DFT results

Q: What does r²SCAN+rVV10 with HSE06 band edges give for a TbAsO<sub>4</sub>(110)/4H SiC(10-10) stack (remark: 4f levels left out)?
A: The valence band discontinuity ΔE<sub>v</sub> (positive if higher in the film) is -1.82 eV and the conduction band discontinuity ΔE<sub>c</sub> (positive if higher in the film) is 1.04 eV.

Task: estimate the r²SCAN+rVV10 with HSE06 band edges result for a SnSe<sub>2</sub>(0001)/MoSe<sub>2</sub>(0001) stack.
Answer: valence band discontinuity ΔE<sub>v</sub> (positive if higher in the film) -0.862 eV and conduction band discontinuity ΔE<sub>c</sub> (positive if higher in the film) -0.995 eV

Q: What does r²SCAN+rVV10 with HSE06 band edges give for Fm-3m CaS(100) on I4/mmm Ca2ZnN2(001)?
A: The valence band discontinuity ΔE<sub>v</sub> (positive if higher in the film) is -2.29 eV and the conduction band discontinuity ΔE<sub>c</sub> (positive if higher in the film) is -0.494 eV.

Task: estimate the r²SCAN+rVV10 with HSE06 band edges result for P21/c SrBiO3(011) on I41/amd TbVO4(110) (remark: 4f levels left out).
Answer: valence band discontinuity ΔE<sub>v</sub> (positive if higher in the film) 2.42 eV and conduction band discontinuity ΔE<sub>c</sub> (positive if higher in the film) -0.942 eV